Calculations on Hg3S2Se (Pmn21) with LDA yield a volume of 25.8 Å³/atom.

Calculations on ordered Sc0.625Al0.375N (Immm) with r2SCAN yield a volume of 10.3 Å³/atom.